DFT results

crystal  system  functional  remark  result
amorphous In-Ga-Zn oxide (In:Ga:Zn = 2:3:1)  Ga atom (bonded to 5 O; 3.02 Å from the defect) at interstitial H (charge -1; as H on metal; nearest metals Ga at 1.7 Å, In at 1.9 Å, Ga at 2.8 Å, Ga at 3.0 Å and Ga at 3.0 Å)  r2SCAN  such values missed their lab check; a learned potential made the glass; usually not the lowest form at this charge  ⁷¹Ga NMR quadrupolar coupling parameter C_Q -16.6 MHz; EFG asymmetry parameter η 0.85
amorphous In-Ga mixed oxide with a molar In-to-Ga ratio of 1:5  Ga atom (neighbours O at 1.80, 1.84, 1.90 and 2.11 Å; nearest metal Ga at 2.96 Å; 1.79 Å from the defect) at an O vacancy (charge +2; the missing O was bonded to 3 Ga; nearest metals Ga at 1.8 Å, Ga at 1.9 Å, Ga at 3.3 Å, Ga at 3.5 Å and Ga at 3.6 Å)  r2SCAN  such values missed their lab check; a learned potential made the glass; includes a lasting rearrangement of the glass  ⁷¹Ga NMR quadrupolar coupling parameter C_Q 47.3 MHz; EFG asymmetry parameter η 0.70
amorphous 1:3:2 indium-gallium-zinc oxide  Ga atom (bonded to 4 O; 2.50 Å from the defect) at interstitial H (charge -1; as H on metal; nearest metals Ga at 1.8 Å, In at 2.1 Å, Ga at 2.5 Å, Zn at 2.6 Å and Ga at 2.6 Å)  r2SCAN  such values missed their lab check; a learned potential made the glass; usually not the lowest form at this charge; the sign means little, as η is near 1  ⁷¹Ga NMR quadrupolar coupling parameter C_Q -14.3 MHz; EFG asymmetry parameter η 0.95
amorphous In-Ga oxide (In:Ga = 1:1)  Ga atom (neighbours O at 1.83, 1.87, 1.87 and 2.29 Å; H at 1.73 Å; nearest metal Ga at 3.09 Å; 1.73 Å from the defect) at an O vacancy holding two H (charge +2; as one H on metal and a hydroxyl; the missing O was bonded to 3 Ga; nearest metals Ga at 1.9 Å, Ga at 2.0 Å, Ga at 2.4 Å, In at 3.3 Å and Ga at 3.3 Å)  LAK on r2SCAN geometries  such values missed their lab check; a learned potential made the glass  ⁷¹Ga NMR quadrupolar coupling parameter C_Q 9.6 MHz; EFG asymmetry parameter η 0.55
amorphous Ga-Zn mixed oxide with a molar Ga-to-Zn ratio of 2:1  Ga atom (bonded to 4 O; 3.32 Å from the defect) at an O vacancy with two H 3.4 and 5.8 Å away (charge +2; as one H on metal and a hydroxyl; the missing O was bonded to 2 Ga and 1 Zn; the metals nearest to the vacant site are Ga at 1.7 Å, Ga at 2.0 Å, Zn at 2.2 Å, Ga at 3.3 Å and Zn at 3.4 Å)  HSE06 on r2SCAN geometries  such values missed their lab check; a learned potential made the glass; includes a lasting rearrangement of the glass  ⁷¹Ga NMR quadrupolar coupling parameter C_Q 17.9 MHz
amorphous Ga-Zn oxide (Ga:Zn = 1:2)  Ga atom (with a share of the trapped electrons; neighbours O at 1.86, 1.87 and 1.99 Å; nearest metal Zn at 2.44 Å; 2.39 Å from the defect) at interstitial H (charge -1; as a hydroxyl; nearest metals Ga at 2.4 Å, Zn at 2.5 Å, Zn at 2.5 Å, Zn at 2.7 Å and Zn at 2.7 Å)  LAK on r2SCAN geometries  such values missed their lab check; a learned potential made the glass; metals trap two of the electrons, and in HSE06 such forms are almost never as stable as charge +1; includes a lasting rearrangement of the glass  ⁷¹Ga NMR quadrupolar coupling parameter C_Q -27.6 MHz; EFG asymmetry parameter η 0.66
amorphous Ga-Zn mixed oxide with a molar Ga-to-Zn ratio of 5:1  Ga atom (bonded to 4 O; 2.78 Å from the defect) at an O vacancy (charge +2; the missing O was bonded to 3 Ga; nearest metals Ga at 1.9 Å, Ga at 2.8 Å, Ga at 2.9 Å, Ga at 3.1 Å and Ga at 3.6 Å)  r2SCAN  such values missed their lab check; a learned potential made the glass; includes a lasting rearrangement of the glass  ⁷¹Ga NMR quadrupolar coupling parameter C_Q 26.4 MHz; EFG asymmetry parameter η 0.32
amorphous In-Ga mixed oxide with a molar In-to-Ga ratio of 2:1  Ga atom (bonded to 5 O; 2.45 Å from the defect) at interstitial H (charge +1; as a hydroxyl; nearest metals In at 2.3 Å, Ga at 2.4 Å, Ga at 2.7 Å, In at 3.0 Å and In at 3.2 Å)  LAK on r2SCAN geometries  such values missed their lab check; a learned potential made the glass  ⁷¹Ga NMR quadrupolar coupling parameter C_Q -17.8 MHz
amorphous In-Ga oxide (In:Ga = 1:2)  Ga atom (bonded to 5 O at 1.82 to 2.12 Å), defect-free, quenched sample 4  r2SCAN with semicore states  such values missed their lab check; a learned potential made the glass  ⁷¹Ga NMR quadrupolar coupling parameter C_Q 16.0 MHz
amorphous Ga-Zn mixed oxide with a molar Ga-to-Zn ratio of 1:1  Ga atom (neighbours O at 1.84, 1.89 and 1.90 Å; H at 1.55 Å; nearest metal Ga at 2.90 Å; 1.55 Å from the defect) at an O vacancy holding one H (charge +1; as H on metal; the missing O was bonded to 3 Ga; nearest metals Ga at 1.9 Å, Ga at 2.4 Å, Ga at 2.8 Å, Zn at 2.9 Å and Zn at 3.4 Å)  r2SCAN  such values missed their lab check; a learned potential made the glass  ⁷¹Ga NMR quadrupolar coupling parameter C_Q -26.8 MHz; EFG asymmetry parameter η 0.58
amorphous 1:3:6 indium-gallium-zinc oxide  Ga atom (bonded to 4 O; to 5 O without the defect; 3.27 Å from the defect) at two interstitial H from a split H2 (charge 0; as one H on metal and a hydroxyl; the metals nearest to either H are Zn at 1.7 Å, Zn at 1.8 Å, Ga at 2.3 Å, Zn at 2.5 Å and In at 2.7 Å)  r2SCAN  such values missed their lab check; a learned potential made the glass  ⁷¹Ga NMR quadrupolar coupling parameter C_Q 30.1 MHz; EFG asymmetry parameter η 0.87
amorphous 2:1:3 indium-gallium-zinc oxide  Ga atom (bonded to 5 O at 1.87 to 2.09 Å), defect-free, quenched sample 6  LAK on r2SCAN geometries  such values missed their lab check; a learned potential made the glass; the sign means little, as η is near 1  ⁷¹Ga NMR quadrupolar coupling parameter C_Q -8.1 MHz
non-crystalline Ga2O3  Ga atom (bonded to 4 O; 3.90 Å from the defect) at an O vacancy (charge +2; the missing O was bonded to 3 Ga; nearest metals Ga at 1.6 Å, Ga at 2.0 Å, Ga at 2.1 Å, Ga at 3.6 Å and Ga at 3.6 Å)  LAK on r2SCAN geometries  such values missed their lab check; a learned potential made the glass; includes a lasting rearrangement of the glass; the sign means little, as η is near 1  ⁷¹Ga NMR quadrupolar coupling parameter C_Q 9.6 MHz
amorphous 1:4:1 indium-gallium-zinc oxide  Ga atom (bonded to 4 O; 2.98 Å from the defect) at an O vacancy holding one H (charge -1; as H on metal; the missing O was bonded to 2 Ga and 1 Zn; nearest metals Ga at 1.3 Å, Ga at 1.7 Å, Zn at 2.1 Å, Ga at 3.0 Å and Ga at 3.5 Å)  r2SCAN  such values missed their lab check; a learned potential made the glass; metals trap two of the electrons, and in HSE06 such forms are almost never as stable as charge +1  ⁷¹Ga NMR quadrupolar coupling parameter C_Q -17.1 MHz; EFG asymmetry parameter η 0.71
amorphous 1:2:1 indium-gallium-zinc oxide  Ga atom (bonded to 4 O; 3.40 Å from the defect) at an O vacancy holding one H (charge -1; as H on metal; the missing O was bonded to 1 In, 1 Ga and 1 Zn; nearest metals Zn at 1.7 Å, Ga at 1.9 Å, In at 2.6 Å, Ga at 3.0 Å and Ga at 3.4 Å)  HSE06 on r2SCAN geometries  such values missed their lab check; a learned potential made the glass; it may ionize in a larger cell; metals trap two of the electrons, and in HSE06 such forms are almost never as stable as charge +1  ⁷¹Ga NMR quadrupolar coupling parameter C_Q 8.7 MHz
amorphous In-Ga oxide (In:Ga = 3:1)  Ga atom (bonded to 4 O; 3.20 Å from the defect) at two interstitial H from a split H2 (charge 0; as one H on metal and a hydroxyl; the metals nearest to either H are In at 1.9 Å, In at 2.4 Å, Ga at 2.4 Å, In at 2.5 Å and In at 2.9 Å)  LAK on r2SCAN geometries  such values missed their lab check; a learned potential made the glass  ⁷¹Ga NMR quadrupolar coupling parameter C_Q 11.9 MHz
amorphous In-Ga-Zn oxide (In:Ga:Zn = 10:1:1)  Ga atom (bonded to 5 O; 3.99 Å from the defect) at an O vacancy with one H 3.6 Å away (charge -1; as H on metal; the missing O was bonded to 3 In and 1 Zn; the metals nearest to the vacant site are In at 1.7 Å, In at 2.0 Å, In at 2.3 Å, In at 3.5 Å and In at 3.9 Å)  LAK on r2SCAN geometries  such values missed their lab check; a learned potential made the glass; it may ionize in a larger cell; metals trap two of the electrons, and in HSE06 such forms are almost never as stable as charge +1  ⁷¹Ga NMR quadrupolar coupling parameter C_Q 16.5 MHz
non-crystalline InGaZnO4 formed by cooling at 3 kelvin per picosecond  Ga atom (bonded to 5 O; 3.59 Å from the defect) at interstitial H (charge +1; as a hydroxyl; nearest metals Ga at 2.3 Å, Ga at 2.6 Å, In at 2.8 Å, Zn at 2.9 Å and In at 3.0 Å)  r2SCAN  such values missed their lab check; a learned potential made the glass; includes a lasting rearrangement of the glass  ⁷¹Ga NMR quadrupolar coupling parameter C_Q -2.3 MHz; EFG asymmetry parameter η 0.50